DFT results

formula & space group & system & theory & remark & result \\
\hline
orthorhombic Co$_{2}$C (dicobalt carbide) & Pnnm & (0 0 1) surface, t$_{film}$ = 5.7 Å & RPBE & - & mean density of states in a window of roughly ±0.2 eV centred on E$_{F}$ 1.481 states/eV per atom \\
monoclinic TiGeSi & C2/c & (1 0 0) surface, t$_{film}$ = 6.4 Å & DFT (PBEsol) & - & mean density of states in a window of roughly ±0.2 eV centred on E$_{F}$ 0.644 states/eV per atom \\
tetragonal Ag$_{2}$CuAl & I-4m2 & - & DFT (PBE) & - & mean density of states in a window of roughly ±0.2 eV centred on E$_{F}$ 0.310 states/eV per atom; ⟨v$_{F}$⟩ 10.17 10⁵ m/s \\
cubic ordered Mg$_{0.75}$Cd$_{0.25}$ & Pm-3m & (1 1 1) surface, t$_{film}$ = 5.1 Å & DFT (PBEsol) & - & mean density of states in a window of roughly ±0.2 eV centred on E$_{F}$ 0.407 states/eV per atom \\
W (wolfram) & - & (001) slab, ca. 14 Å thick, outermost tungsten exchanged for gold & DFT (PBEsol) & - & mean density of states in a window of roughly ±0.2 eV centred on E$_{F}$ 0.695 states/eV per atom \\
hexagonal WP (tungsten monophosphide) & P-6m2 & - & revPBE & - & mean density of states in a window of roughly ±0.2 eV centred on E$_{F}$ 0.373 states/eV per atom; ⟨v$_{F}$⟩ 6.961 10⁵ m/s \\
orthorhombic ordered Hf$_{0.2}$Ti$_{0.8}$N & Immm & (0 0 1) surface, t$_{film}$ = 15.3 Å & DFT (PBE) & - & mean density of states in a window of roughly ±0.2 eV centred on E$_{F}$ 0.475 states/eV per atom \\
tetragonal SnCuO$_{2}$ & P4mm & - & LDA+U & - & mean density of states in a window of roughly ±0.2 eV centred on E$_{F}$ 0.477 states/eV per atom; ⟨v$_{F}$⟩ 3.146 10⁵ m/s \\
monoclinic Mg$_{2}$ZnSi$_{2}$ & P2/c & (0 0 1) surface, t$_{film}$ = 13.3 Å & DFT (PBE) & - & mean density of states in a window of roughly ±0.2 eV centred on E$_{F}$ 0.184 states/eV per atom \\
B33 ZrNi & - & (1 1 0) surface, t$_{film}$ = 12.5 Å & PW91 & - & mean density of states in a window of roughly ±0.2 eV centred on E$_{F}$ 0.815 states/eV per atom \\
tetragonal SrNi$_{2}$Ge$_{2}$ & I4/mmm & (1 0 0) surface, t$_{film}$ = 8.4 Å & DFT (PBE) & - & mean density of states in a window of roughly ±0.2 eV centred on E$_{F}$ 0.584 states/eV per atom \\
vanadium rhenium silicide (VReSi4) & - & (100) thin film, approximately 8 Å in thickness, {001}-oriented with respect to the parent tetragonal axes & vdW-DF-cx & - & mean density of states in a window of roughly ±0.2 eV centred on E$_{F}$ 0.657 states/eV per atom \\
rutile MoO2 & P42/mnm & - & DFT (r2SCAN) & - & mean density of states in a window of roughly ±0.2 eV centred on E$_{F}$ 0.323 states/eV per atom \\
hexagonal Nb$_{2}$BP & P6$_{3}$/mmc & (11-20) surface, t$_{film}$ = 8.4 Å & DFT (PBEsol) & - & mean density of states in a window of roughly ±0.2 eV centred on E$_{F}$ 0.601 states/eV per atom \\
tetragonal La$_{2}$Ni$_{2}$In & P4/mbm & (1 0 0) surface, t$_{film}$ = 3.8 Å & DFT (r2SCAN) & doubtful & mean density of states in a window of roughly ±0.2 eV centred on E$_{F}$ 0.656 states/eV per atom \\
trigonal HfZr$_{2}$N$_{3}$ & P-3m1 & (10-10) surface, t$_{film}$ = 5.5 Å & DFT (PBEsol) & - & mean density of states in a window of roughly ±0.2 eV centred on E$_{F}$ 0.519 states/eV per atom \\
MnP-type palladium monosilicide & - & (0 0 1) surface, t$_{film}$ = 15.2 Å & DFT-LDA & - & mean density of states in a window of roughly ±0.2 eV centred on E$_{F}$ 0.380 states/eV per atom \\
tetragonal TiWRu$_{2}$ & P4/mmm & - & DFT (PBE) & - & mean density of states in a window of roughly ±0.2 eV centred on E$_{F}$ 0.741 states/eV per atom; ⟨v$_{F}$⟩ 4.350 10⁵ m/s \\
tetragonal TeSe & P4/mmm & (1 1 0) surface, t$_{film}$ = 17.2 Å & DFT (PBEsol) & doubtful & mean density of states in a window of roughly ±0.2 eV centred on E$_{F}$ 0.594 states/eV per atom \\
TiNbO$_{4}$ & - & (100) slab, approximately 13 Å in thickness, {110}-oriented with respect to the parent tetragonal axes & DFT (r2SCAN) & - & mean density of states in a window of roughly ±0.2 eV centred on E$_{F}$ 0.429 states/eV per atom \\
trigonal TaNbC & P3m1 & (11-20) surface, t$_{film}$ = 9.3 Å & DFT (PBEsol) & - & mean density of states in a window of roughly ±0.2 eV centred on E$_{F}$ 0.589 states/eV per atom \\
orthorhombic WRuO$_{4}$ & Cmmm & (1 0 0) surface, t$_{film}$ = 10.2 Å & PW91 & - & mean density of states in a window of roughly ±0.2 eV centred on E$_{F}$ 0.681 states/eV per atom \\
orthorhombic SnGe$_{5}$ & Imm2 & - & DFT (PBEsol) & - & mean density of states in a window of roughly ±0.2 eV centred on E$_{F}$ 0.034 states/eV per atom \\
CsCl-type ruthenium monoaluminide & - & (1 1 0) surface, t$_{film}$ = 10.6 Å & DFT (PBEsol) & - & mean density of states in a window of roughly ±0.2 eV centred on E$_{F}$ 0.983 states/eV per atom \\